At the r²SCAN with HSE06's shift level, a-Se₀.₆₆Sb₀.₂Ge₀.₁₄ (remark: a learned potential made the glass; this method failed a lab check: Tauc gap, between like materials) shows a computed Tauc-plot optical bandgap of 1.60 eV.

At the r²SCAN+rVV10 level, amorphous silicon-carbon (8 at.% Si and 92 at.% C, mass density 3.226 g cm⁻³) (remark: a learned potential made the glass) shows a Young modulus of 644 GPa, an average CN of 3.84, an average bond length of 1.600 Å, a per-atom formation energy of 0.591 eV atom⁻¹ and a P of 12 GPa.